DFT results

Formula & Case & Functional & Theoretical band gap [eV] & measured \\
\hline
B1 RbCl (001) & thickness t = 16.3 Å & PBE0@PBE & 6.83 & bulk RbCl (NaCl type, Fm-3m): band gap = 8.2 eV \\